DFT results

Formula; Case; Functional; Remark; Result
amorphous oxide with a metal composition of In:Ga:Zn = 1:3:6; "O atom (of a hydroxyl; neighbours Zn at 2.01 Å (which has 4 O), Zn at 2.01 Å (4 O), Ga at 2.03 Å (5 O); H at 0.997 Å; 1.0 Å from the defect) at interstitial H (charge +1; as a hydroxyl; nearest metals Zn at 2.3 Å, Zn at 2.4 Å, Ga at 2.5 Å, Zn at 2.6 Å and Ga at 2.7 Å), 1 eV broadening applied, energy calibrant: measured ZnO peak"; LAK with a full core hole on r²SCAN geometries; "not checked against measurements; a learned potential made the glass"; "O K-edge absorption cross section at the 1st of 2 peaks 0.92 Mb; X-ray absorption cross-section σ at the 2nd of 2 O K-edge peaks 1.75 Mb"
amorphous In-Ga oxide (In:Ga = 2:1); O atom (neighbours Ga at 2.07 Å (which has 5 O), In at 2.15 Å (6 O), In at 2.23 Å (5 O), In at 2.30 Å (6 O)), defect-free, quenched sample 5, 1 eV broadening, energy scale calibrated to ZnO's measured peak; LAK with a full core hole on r²SCAN geometries; "not checked against measurements; a learned potential made the glass"; "O K-edge absorption cross section at the 1st of 2 peaks 1.36 Mb; X-ray absorption cross-section σ at the 2nd of 2 O K-edge peaks 0.56 Mb"
reduced-density amorphous InGaZnO4 (ρ = 5.24 g cm⁻³); "O atom (neighbours Ga at 1.84 Å (which has 4 O), Zn at 1.85 Å (3 O), Zn at 1.90 Å (3 O); 2.82 Å from the defect) at an O vacancy (charge 0; the missing O was bonded to 1 In and 3 Zn; nearest metals Zn at 1.8 Å, In at 1.9 Å, Zn at 2.3 Å and Zn at 2.7 Å), 1 eV broadening applied, energy calibrant: measured ZnO peak"; r²SCAN with half a core hole; "not checked against measurements; a learned potential made the glass"; "O K-edge absorption cross section at the 1st of 4 peaks 1.08 Mb; X-ray absorption cross-section σ at the 2nd of 4 O K-edge peaks 0.69 Mb; maximum cross-section of the 3rd of 4 peaks in the O K-edge absorption spectrum 0.66 Mb; O K-edge XAS intensity at the top of peak 4 of 4 (as a cross section) 0.47 Mb"
amorphous oxide with a metal composition of In:Ga:Zn = 1:1:4; O atom (neighbours Ga at 1.83 Å (which has 4 O), Zn at 1.93 Å (4 O), Zn at 1.94 Å (4 O)), no defects, quench #5, broadening = 1 eV, energy calibrated to expt. ZnO peak; r²SCAN with a full core hole; "not checked against measurements; a learned potential made the glass"; "O K-edge absorption cross section at the 1st of 3 peaks 1.10 Mb; X-ray absorption cross-section σ at the 2nd of 3 O K-edge peaks 0.58 Mb; maximum cross-section of the 3rd of 3 peaks in the O K-edge absorption spectrum 0.47 Mb"
amorphous oxide with a metal composition of In:Ga:Zn = 2:3:1; "O atom (neighbours Ga at 1.83 Å (which has 4 O), Ga at 1.91 Å (5 O), Zn at 1.91 Å (4 O); 1.79 Å from the defect) at an O vacancy (charge +2; the missing O was bonded to 1 In, 1 Ga and 1 Zn; nearest metals Zn at 1.7 Å, Ga at 1.9 Å, In at 2.3 Å, Ga at 3.5 Å and Ga at 3.8 Å), 1 eV broadening applied, energy calibrant: measured ZnO peak"; r²SCAN with a full core hole; "not checked against measurements; a learned potential made the glass"; "O K-edge absorption cross section at the 1st of 2 peaks 1.30 Mb; X-ray absorption cross-section σ at the 2nd of 2 O K-edge peaks 0.69 Mb"
amorphous oxide with a metal composition of In:Ga:Zn = 3:2:1; O atom (neighbours Ga at 1.89 Å (which has 4 O), Zn at 2.05 Å (5 O), Ga at 2.08 Å (5 O), In at 2.14 Å (5 O)), no defects, quench #5, broadening = 1 eV, energy calibrated to expt. ZnO peak; r²SCAN with a full core hole; "not checked against measurements; a learned potential made the glass"; "O K-edge absorption cross section at the 1st of 2 peaks 1.06 Mb; X-ray absorption cross-section σ at the 2nd of 2 O K-edge peaks 1.14 Mb"
amorphous Ga-Zn-O with Ga:Zn = 5:1; O atom (neighbours Ga at 1.83 Å (which has 4 O), Ga at 1.93 Å (5 O), Ga at 1.94 Å (5 O)), no defects, quench #8, broadening = 1 eV, energy calibrated to expt. ZnO peak; LAK with a full core hole on r²SCAN geometries; "not checked against measurements; a learned potential made the glass"; "O K-edge absorption cross section at the 1st of 2 peaks 1.11 Mb; X-ray absorption cross-section σ at the 2nd of 2 O K-edge peaks 0.80 Mb"
amorphous Ga-Zn-O with Ga:Zn = 1:5; mean spectrum of 8 random O atoms, no defects, quench #6, broadening = 1 eV, energy calibrated to expt. ZnO peak; r²SCAN with half a core hole; "not checked against measurements; a learned potential made the glass"; O K-edge XAS cross section at the maximum of the sole peak 1.13 Mb
amorphous Ga-Zn-O with Ga:Zn = 2:1; O atom (neighbours Ga at 1.84 Å (which has 4 O), Ga at 1.90 Å (4 O), Ga at 1.90 Å (5 O)), no defects, quench #7, broadening = 1 eV, energy calibrated to expt. ZnO peak; r²SCAN with half a core hole; "not checked against measurements; a learned potential made the glass"; "O K-edge absorption cross section at the 1st of 3 peaks 1.03 Mb; X-ray absorption cross-section σ at the 2nd of 3 O K-edge peaks 0.84 Mb; maximum cross-section of the 3rd of 3 peaks in the O K-edge absorption spectrum 0.67 Mb"
amorphous oxide with a metal composition of In:Ga:Zn = 2:2:1; O atom (neighbours Ga at 1.84 Å (which has 4 O), Ga at 1.86 Å (4 O), In at 2.27 Å (5 O)), no defects, quench #6, broadening = 1 eV, energy calibrated to expt. ZnO peak; LAK with a full core hole on r²SCAN geometries; "not checked against measurements; a learned potential made the glass"; "O K-edge absorption cross section at the 1st of 4 peaks 1.00 Mb; X-ray absorption cross-section σ at the 2nd of 4 O K-edge peaks 0.83 Mb; maximum cross-section of the 3rd of 4 peaks in the O K-edge absorption spectrum 0.56 Mb; O K-edge XAS intensity at the top of peak 4 of 4 (as a cross section) 0.39 Mb"
amorphous In-Zn-O with In:Zn = 5:1; "O atom (neighbours Zn at 2.04 Å (which has 4 O), In at 2.07 Å (5 O), In at 2.16 Å (6 O), In at 2.52 Å (6 O); 2.38 Å from the defect) at an O vacancy (charge +2; the missing O was bonded to 4 In; nearest metals In at 2.4 Å, In at 2.4 Å, In at 2.5 Å, In at 2.6 Å and Zn at 3.7 Å), 1 eV broadening applied, energy calibrant: measured ZnO peak"; LAK with a full core hole on r²SCAN geometries; "not checked against measurements; a learned potential made the glass"; "O K-edge absorption cross section at the 1st of 4 peaks 0.90 Mb; X-ray absorption cross-section σ at the 2nd of 4 O K-edge peaks 0.76 Mb; maximum cross-section of the 3rd of 4 peaks in the O K-edge absorption spectrum 0.53 Mb; O K-edge XAS intensity at the top of peak 4 of 4 (as a cross section) 0.40 Mb"
amorphous In-Zn-O with In:Zn = 1:2; O atom (neighbours Zn at 1.96 Å (which has 4 O), Zn at 2.03 Å (4 O), Zn at 2.05 Å (4 O), Zn at 2.24 Å (5 O)), no defects, quench #2, broadening = 1 eV, energy calibrated to expt. ZnO peak; r²SCAN with a full core hole; "not checked against measurements; a learned potential made the glass"; "O K-edge absorption cross section at the 1st of 3 peaks 1.15 Mb; X-ray absorption cross-section σ at the 2nd of 3 O K-edge peaks 0.71 Mb; maximum cross-section of the 3rd of 3 peaks in the O K-edge absorption spectrum 0.44 Mb"
amorphous oxide with a metal composition of In:Ga:Zn = 2:1:2; O atom (neighbours Zn at 1.93 Å (which has 4 O), In at 2.09 Å (5 O), In at 2.09 Å (5 O), In at 2.41 Å (6 O)), no defects, quench #2, broadening = 1 eV, energy calibrated to expt. ZnO peak; LAK with a full core hole on r²SCAN geometries; "not checked against measurements; a learned potential made the glass"; "O K-edge absorption cross section at the 1st of 4 peaks 0.73 Mb; X-ray absorption cross-section σ at the 2nd of 4 O K-edge peaks 0.75 Mb; maximum cross-section of the 3rd of 4 peaks in the O K-edge absorption spectrum 0.76 Mb; O K-edge XAS intensity at the top of peak 4 of 4 (as a cross section) 0.44 Mb"
amorphous In-Ga-Zn oxide (In:Ga:Zn = 1:2:1); O atom (neighbours Ga at 1.81 Å (which has 4 O), Ga at 1.86 Å (4 O)), defect-free, quenched sample 8, 1 eV broadening, energy scale calibrated to ZnO's measured peak; LAK with a full core hole on r²SCAN geometries; "not checked against measurements; a learned potential made the glass"; "O K-edge absorption cross section at the 1st of 2 peaks 0.89 Mb; X-ray absorption cross-section σ at the 2nd of 2 O K-edge peaks 0.77 Mb"
amorphous oxide with a metal composition of In:Ga:Zn = 2:1:3; "O atom (neighbours Zn at 1.94 Å (which has 5 O), Zn at 2.01 Å (4 O), In at 2.21 Å (6 O), In at 2.21 Å (5 O); 3.73 Å from the defect) at an O vacancy (charge 0; the missing O was bonded to 1 Ga and 3 Zn; nearest metals Ga at 1.6 Å, Zn at 1.7 Å, Zn at 1.9 Å, Zn at 2.4 Å and Zn at 3.4 Å), 1 eV broadening applied, energy calibrant: measured ZnO peak"; r²SCAN with a full core hole; "not checked against measurements; a learned potential made the glass"; "O K-edge absorption cross section at the 1st of 3 peaks 0.89 Mb; X-ray absorption cross-section σ at the 2nd of 3 O K-edge peaks 0.97 Mb; maximum cross-section of the 3rd of 3 peaks in the O K-edge absorption spectrum 0.38 Mb"
amorphous Ga-Zn-O with Ga:Zn = 1:1; "O atom (neighbours Ga at 1.84 Å (which has 4 O), Ga at 1.85 Å (4 O), Zn at 1.93 Å (4 O); 3.76 Å from the defect) at an O vacancy (charge +2; the missing O was bonded to 2 Ga and 1 Zn; nearest metals Ga at 1.9 Å, Zn at 2.0 Å, Ga at 2.7 Å, Ga at 3.3 Å and Zn at 3.4 Å), 1 eV broadening applied, energy calibrant: measured ZnO peak"; r²SCAN with half a core hole; "not checked against measurements; a learned potential made the glass"; "O K-edge absorption cross section at the 1st of 2 peaks 1.54 Mb; X-ray absorption cross-section σ at the 2nd of 2 O K-edge peaks 0.50 Mb"
amorphous In-Ga-Zn oxide (In:Ga:Zn = 3:1:2); O atom (neighbours In at 2.07 Å (which has 6 O), In at 2.13 Å (6 O), In at 2.15 Å (6 O)), defect-free, quenched sample 5, 1 eV broadening, energy scale calibrated to ZnO's measured peak; r²SCAN with a full core hole; "not checked against measurements; a learned potential made the glass"; "O K-edge absorption cross section at the 1st of 2 peaks 0.98 Mb; X-ray absorption cross-section σ at the 2nd of 2 O K-edge peaks 0.73 Mb"
amorphous oxide with a metal composition of In:Ga:Zn = 3:1:1; O atom (neighbours Ga at 1.82 Å (which has 5 O), Zn at 1.95 Å (5 O), In at 2.21 Å (6 O)), no defects, quench #7, broadening = 1 eV, energy calibrated to expt. ZnO peak; LAK with a full core hole on r²SCAN geometries; "not checked against measurements; a learned potential made the glass"; "O K-edge absorption cross section at the 1st of 3 peaks 1.15 Mb; X-ray absorption cross-section σ at the 2nd of 3 O K-edge peaks 0.60 Mb; maximum cross-section of the 3rd of 3 peaks in the O K-edge absorption spectrum 0.65 Mb"
amorphous In-Zn-O with In:Zn = 2:1; O atom (neighbours Zn at 1.98 Å (which has 4 O), In at 2.11 Å (5 O), Zn at 2.14 Å (4 O), In at 2.19 Å (5 O)), no defects, quench #8, broadening = 1 eV, energy calibrated to expt. ZnO peak; r²SCAN with a full core hole; "not checked against measurements; a learned potential made the glass"; "O K-edge absorption cross section at the 1st of 4 peaks 1.01 Mb; X-ray absorption cross-section σ at the 2nd of 4 O K-edge peaks 0.89 Mb; maximum cross-section of the 3rd of 4 peaks in the O K-edge absorption spectrum 0.62 Mb; O K-edge XAS intensity at the top of peak 4 of 4 (as a cross section) 0.31 Mb"
amorphous In-Ga-O with In:Ga = 1:2; "O atom (of a hydroxyl; neighbours Ga at 2.09 Å (which has 5 O), In at 2.23 Å (5 O), In at 2.35 Å (6 O); H at 1.007 Å; 1.01 Å from the defect) at interstitial H (charge +1; as a hydroxyl; nearest metals Ga at 2.3 Å, In at 2.4 Å, In at 2.6 Å, Ga at 2.7 Å and In at 2.9 Å), 1 eV broadening applied, energy calibrant: measured ZnO peak"; r²SCAN with half a core hole; "not checked against measurements; a learned potential made the glass"; "O K-edge absorption cross section at the 1st of 4 peaks 0.73 Mb; X-ray absorption cross-section σ at the 2nd of 4 O K-edge peaks 0.80 Mb; maximum cross-section of the 3rd of 4 peaks in the O K-edge absorption spectrum 1.14 Mb; O K-edge XAS intensity at the top of peak 4 of 4 (as a cross section) 1.20 Mb"
In2O3 in the amorphous state; O atom (neighbours In at 2.16 Å (which has 5 O), In at 2.17 Å (5 O), In at 2.21 Å (5 O), In at 2.22 Å (6 O)), no defects, quench #6, broadening = 1 eV, energy calibrated to expt. ZnO peak; r²SCAN with half a core hole; "not checked against measurements; a learned potential made the glass"; "O K-edge absorption cross section at the 1st of 4 peaks 1.21 Mb; X-ray absorption cross-section σ at the 2nd of 4 O K-edge peaks 0.96 Mb; maximum cross-section of the 3rd of 4 peaks in the O K-edge absorption spectrum 0.87 Mb; O K-edge XAS intensity at the top of peak 4 of 4 (as a cross section) 0.41 Mb"
amorphous Ga-Zn-O with Ga:Zn = 1:2; O atom (neighbours Ga at 1.88 Å (which has 4 O), Zn at 1.95 Å (4 O), Zn at 1.99 Å (4 O)), no defects, quench #2, broadening = 1 eV, energy calibrated to expt. ZnO peak; LAK with a full core hole on r²SCAN geometries; "not checked against measurements; a learned potential made the glass"; "O K-edge absorption cross section at the 1st of 3 peaks 0.98 Mb; X-ray absorption cross-section σ at the 2nd of 3 O K-edge peaks 0.88 Mb; maximum cross-section of the 3rd of 3 peaks in the O K-edge absorption spectrum 0.40 Mb"
amorphous In-Zn oxide (In:Zn = 1:5); O atom (neighbours Zn at 2.02 Å (which has 4 O), Zn at 2.03 Å (4 O), Zn at 2.11 Å (4 O), In at 2.23 Å (5 O)), defect-free, quenched sample 3, 1 eV broadening, energy scale calibrated to ZnO's measured peak; r²SCAN with a full core hole; "not checked against measurements; a learned potential made the glass"; "O K-edge absorption cross section at the 1st of 3 peaks 0.95 Mb; X-ray absorption cross-section σ at the 2nd of 3 O K-edge peaks 0.72 Mb; maximum cross-section of the 3rd of 3 peaks in the O K-edge absorption spectrum 0.41 Mb"
amorphous In-Ga-Zn oxide (In:Ga:Zn = 4:1:1); O atom (neighbours Ga at 1.80 Å (which has 4 O), Ga at 1.91 Å (5 O), In at 2.08 Å (5 O)), defect-free, quenched sample 6, 1 eV broadening, energy scale calibrated to ZnO's measured peak; r²SCAN with half a core hole; "not checked against measurements; a learned potential made the glass"; "O K-edge absorption cross section at the 1st of 3 peaks 1.12 Mb; X-ray absorption cross-section σ at the 2nd of 3 O K-edge peaks 0.91 Mb; maximum cross-section of the 3rd of 3 peaks in the O K-edge absorption spectrum 0.88 Mb"